Calculated properties

crystal & system & functional & remark & result \\
\hline
aqueous conversion of [MoO3(C3H2O4)(H2O)]²⁻ (distorted octahedral, singlet, ligand bound by 2 carboxyl O) to [MoO3(C3H2O4)(H2O)]²⁻ (octahedral, singlet, ligand bound by 2 carboxyl O) & ligand, in any protonation state: malonate & ωB97M-V/SMD//B3LYP-D4 with no outer waters & not checked against measurements & standard Gibbs energy change at 25 °C 5.3 kJ/mol \\
3C polytype of SiC (F-43m) with antimony substituting for 3.7% of the carbon at a dopant density of 1.8×10²¹ cm⁻³ & periodic array of neutral dopants, at the undoped r2SCAN lattice, no spin-orbit coupling & TASK on r²SCAN geometries & not checked against measurements & number of free electrons per dopant 1 \\
single gas-phase pair of neutral Ti and Pb atoms & lowest electronic state found, spin-unrestricted & scalar-relativistic r²SCAN & - & net number of unpaired spins (1.3 Å apart) 2; net number of unpaired spins (1.4 Å apart) 2; net number of unpaired spins (1.5 Å apart) 2; net number of unpaired spins (1.6 Å apart) 2; net number of unpaired spins (1.8 Å apart) 2; net number of unpaired spins (2 Å apart) 4 \\
elementary step CH$_3$CHCH$_2$* + * → CH$_3$CHCH* + H* on Ru(0001) & - & optB88-vdW//rev-vdW-DF2 & the same calculation in rev-vdW-DF2 missed its lab check & activation barrier from the adsorbed reactant 0.29 eV; energy of the transition state relative to the gas-phase reactant -1.03 eV \\
monoclinic ZrO$_2$ ($\bar{1}$11) surface without adsorbates & etch step CH2F2(g) → CH2F (on 1 O) + F (on 1 Zr) (CH2F2 breaking its C-F bond), 1.33 nm² cell & rev-vdW-DF2//r²SCAN+rVV10 & not checked against measurements & adsorption energy before reaction (negative if bound) -0.67 eV; reaction energy (from the separated reactants to the product) -1.95 eV \\
clean Ge(001)-2×1 & reaction C2H4(g) → C2H4* (addition to dangling bonds; one C atom bonds to each site) at neighbouring atoms of two dimers in one row (bare Ge and bare Ge), 2.56 nm² cell & r²SCAN+rVV10 & - & zero-point correction to the activation barrier (from the adsorbed state) -0.02 eV; zero-point correction to the transition-state energy (relative to the separated reactants) 0.04 eV; zero-point correction to the adsorption energy before reaction 0.06 eV; zero-point correction to the reaction energy (from the separated reactants to the product) 0.09 eV \\
gas-phase dissociative electron attachment e⁻ + Mo(NtBu)F → Mo(NtBu)⁻ + F & - & PBE0-D3(BJ)//ωB97X-D3(BJ) & not checked against measurements & thermochemical threshold energy at 0 K 5.52 eV \\
Co at the Σ11 (113)[1-10] symmetric tilt grain boundary in fcc Cu & substituting for Cu, 3.14 solute atoms per nm² & LDA + Landauer transport & the same calculation in r2SCAN missed its lab check on pure metals' clean boundaries; the solute hardly binds there; the solute's site lies off the boundary plane; the functionals differ widely on the added resistance; what a magnetic solute adds depends strongly on the functional; may not be converged & specific resistance of one spin channel alone (spin up) 0.234 fΩ m²; specific resistance of one spin channel alone (spin down) 1.26 fΩ m² \\